* pentlandite Co9S8, (210) facet: r²SCAN work function φ 4.82 eV